First-principles data

* Pt [Fm$\bar{3}$m, no. 225], diffusion of interstitial sulfur: r²SCAN + harmonic transition-state theory (remark: not checked against measurements; run without spin, though r2SCAN would give the crystal moments; the small cell strains the interstitial, raising its energy; the small cell strains the saddle, raising its energy; most of the impurity would be trapped at vacancies, so a measured diffusivity would be lower) log10 of the diffusivity in m²/s (100 °C) -19.2, log10 of the diffusivity in m²/s (400 °C) -13.5, log10 of the diffusivity in m²/s (800 °C) -10.9, activation energy of diffusion (Arrhenius slope at 400 °C) 0.95 eV, log10 of the diffusion prefactor D0 in m²/s (400 °C) -6.4
* single He atom inserted into amorphous W$_2$N, mean across supercells, quantum tunneling not included: PBEsol + harmonic transition-state theory on rescaled r²SCAN geometries and vibrations (remark: not checked against measurements; leaves out a cell with no converged saddle; for H in metallic glasses such barriers are mostly above the measured ones; a learned potential made the glass; may be off by several orders of magnitude) log10 of the diffusivity in m²/s (25 °C) -59.9, log10 of the diffusivity in m²/s (100 °C) -49.2, log10 of the diffusivity in m²/s (400 °C) -30.2
* TiSi$_2$ [Cmcm, no. 63], diffusion of interstitial argon, Ar kicks out Si and occupies its site during migration, slowest axis ∥ [010]: PBEsol + harmonic transition-state theory on rescaled r²SCAN geometries and vibrations (remark: not checked against measurements; the lowest interstitial has a host atom off its site, which may take a high barrier to reach; the small cell strains the interstitial, raising its energy; the small cell strains the saddle, raising its energy; the barrier within one plane is at rougher settings; one saddle of the network is mostly a move of host atoms, with an assumed prefactor; one hop wasn't confirmed by a DFT saddle, so a barrier may be higher; a lower path may have been missed; most of the impurity would be trapped at vacancies, so a measured diffusivity would be lower; reaching this path from the most stable site may cost more) log10 of the diffusivity in m²/s (100 °C) -29.1, log10 of the diffusivity in m²/s (400 °C) -19.1, log10 of the diffusivity in m²/s (800 °C) -14.6, activation energy of diffusion (Arrhenius slope at 400 °C) 1.65 eV, log10 of the diffusion prefactor D0 in m²/s (400 °C) -6.8
* Ti$_2$N [P4$_2$/mnm, no. 136], diffusion of interstitial argon, along the slowest direction, in the (001) plane: RPBE + harmonic transition-state theory on rescaled r²SCAN geometries and vibrations (remark: not checked against measurements; one saddle of the network is mostly a move of host atoms, with an assumed prefactor; in at least one functional the barrier is too small to resolve; rough, as the barrier is comparable to kT) log10 of the diffusivity in m²/s (100 °C) -37.5, log10 of the diffusivity in m²/s (400 °C) -23.8, log10 of the diffusivity in m²/s (800 °C) -17.4, activation energy of diffusion (Arrhenius slope at 400 °C) 2.27 eV, log10 of the diffusion prefactor D0 in m²/s (400 °C) -6.8
* RuSi [Pm$\bar{3}$m, no. 221], diffusion of interstitial iodine, in its equilibrium configuration I kicks out a host Si atom and occupies its site: r²SCAN+rVV10 + harmonic transition-state theory on rescaled r²SCAN geometries and vibrations (remark: not checked against measurements; the small cell strains the interstitial, raising its energy; the small cell strains the saddle, raising its energy; one saddle of the network is mostly a move of host atoms, with an assumed prefactor; most of the impurity would be trapped at vacancies, so a measured diffusivity would be lower) log10 of the diffusivity in m²/s (100 °C) -32.5, log10 of the diffusivity in m²/s (400 °C) -21.4, log10 of the diffusivity in m²/s (800 °C) -16.3, activation energy of diffusion (Arrhenius slope at 400 °C) 1.84 eV, log10 of the diffusion prefactor D0 in m²/s (400 °C) -7.7
* V [Im-3m], B migration by the interstitial mechanism: PBEsol + harmonic transition-state theory on rescaled r²SCAN geometries and vibrations (remark: the same calculation in r2SCAN missed its lab check on diffusivities; run without spin, though r2SCAN would give the crystal moments) log10 of the diffusivity in m²/s (100 °C) -13.4, log10 of the diffusivity in m²/s (400 °C) -10.1, log10 of the diffusivity in m²/s (800 °C) -8.5, activation energy of diffusion (Arrhenius slope at 400 °C) 0.55 eV, log10 of the diffusion prefactor D0 in m²/s (400 °C) -6.0
* V$_2$N [P$\bar{3}$1m, no. 162], diffusion of interstitial fluorine, easiest diffusion direction, lying in (001): r²SCAN + harmonic transition-state theory (remark: not checked against measurements; reaching this path from the most stable site may cost more) log10 of the diffusivity in m²/s (100 °C) -16.4, log10 of the diffusivity in m²/s (400 °C) -12.1, log10 of the diffusivity in m²/s (800 °C) -10.1, activation energy of diffusion (Arrhenius slope at 400 °C) 0.73 eV, log10 of the diffusion prefactor D0 in m²/s (400 °C) -6.6
* ZrSi$_2$ [Cmcm, no. 63], diffusion of interstitial fluorine, slowest axis ∥ [010]: r²SCAN+rVV10 + harmonic transition-state theory on rescaled r²SCAN geometries and vibrations (remark: not checked against measurements; most of the impurity would be trapped at vacancies, so a measured diffusivity would be lower) log10 of the diffusivity in m²/s (100 °C) -25.5, log10 of the diffusivity in m²/s (400 °C) -16.7, log10 of the diffusivity in m²/s (800 °C) -12.6, activation energy of diffusion (Arrhenius slope at 400 °C) 1.47 eV, log10 of the diffusion prefactor D0 in m²/s (400 °C) -5.7